First-principles data

formula  symmetry  case  functional  nuclear quadrupole coupling constant (NQCC) of gallium-69 [MHz]  Voronoi spin population of the atom [electrons]
beta-Ga2O3  C2/m  C on O's site next to Mg on Ga's site, charge 0, spin 1/2, on the O site with 3 Ga at a mean 1.91 Å and the Ga site with 6 O at a mean 2.00 Å, about C1 symmetry, nucleus: Ga with 5 O at 1.97 to 2.08 Å and 1 C at 2.02 Å, 2.02 Å from the atom with the most spin  r2SCAN on HSE06 geometries  -30.5  0.006
gallium nitride (GaN)  -  complex formed by a substitutional indium impurity at the gallium site and a missing nitrogen atom, charge +2, spin 1/2, about Cs symmetry, nucleus: Ga with 3 N at 1.88 Å, 3.38 Å from the atom with the most spin  r2SCAN on HSE06 geometries  94.6  0.076